## Hf0.5Zr0.5O2 (Pca2₁) doped with Ti at 6.25% of the cation sublattice, (111) film at +1% biaxial strain, one quasi-random Hf15Zr15Ti2O64 cell, uniform polarization reversal with oxygen crossing the cation planes, through Pbcm
PBEsol results
remark: not checked against measurements
ferroelectric switching barrier: 148.6 meV per formula unit
energy of the polarization-reversed state with respect to the starting state, for a fixed dopant arrangement: 1.5 meV per formula unit
½ΔP on switching, c-axis component: 70.2 μC/cm2

## the gas-phase dissociative electron attachment e⁻ + As(SiMe3)Cl2 → AsCl2 + SiMe3⁻
PBE0-D3(BJ)//ωB97X-D3(BJ) results
remark: not checked against measurements
Eth (thermochemical, 0 K): 1.98 eV